PbTlSF in R3m by r²SCAN+rVV10 -> mass per unit volume 8.17 g/cm³, decomposition energy (negative if stable) 44 meV per atom, E_coh 3.61 eV atom⁻¹
AlMg3Sr2 in R-3m by DFT-r2SCAN -> width of the hyperbolic energy window 0.00 eV, chroma √(a*² + b*²) 12, L* 86, a* 2, CIELAB b* 12, lowest principal plasma energy 4.03 eV